Formula; Symmetry; Theory; Result
rhodium hafnium molybdenum oxide (RhHf6Mo11O48); Cm; HSE06; calculated min. direct gap 1.92 eV
stillwellite-type BaBAsO5; -; HSE06; calculated min. direct gap 5.82 eV
potassium yttrium copper oxide (KYCu2O4); P4/mmm; r2SCAN; "calculated min. direct gap 0.99 eV; calculated band gap including spin-orbit coupling 0.23 eV"
BaLaAlO4; P212121; HSE06; "calculated min. direct gap 6.07 eV; calculated band gap including spin-orbit coupling 6.06 eV"